According to a mean-field microkinetic model on r²SCAN+rVV10//rev-vdW-DF2 (worse than guessing on published processes), thermal-mode ALD Ru on Ru(0001) (precursor: RuOF4, co-reactant: (CH3)3CNH2) (doses: 10 Pa for 2 s then 100 Pa for 10 s, with 5 s purges) (remark: this model missed its lab check; no growth of Ru; that may be false, as this functional puts deposition too far uphill) has a net Ru growth per cycle at 100 °C of 0.00 atoms/nm².
At the a mean-field microkinetic model on r²SCAN+rVV10//rev-vdW-DF2 (worse than guessing on published processes) level, thermal ALD of RuSi on Ru/Si-terminated CsCl-type RuSi(110) from Ru(tmm)(CO)3, then SiHCl3, then H2 (doses: 10 Pa for 2 s then 100 Pa for 10 s then 100 Pa for 10 s, with 5 s purges, tmm: trimethylenemethane) (remark: this model missed its lab check; the model has no sink for the precursor's carbon, so any that stays limits growth; some by-products' volatility is assumed; no growth of RuSi; that may be false, as this functional puts deposition too far uphill) shows a net Ru growth per cycle at 100 °C of 0.00 atoms/nm², a net Si growth per cycle at 100 °C of 0.00 atoms/nm², a net Ru growth per cycle at 300 °C of 0.11 atoms/nm² and a net Si growth per cycle at 300 °C of 0.17 atoms/nm².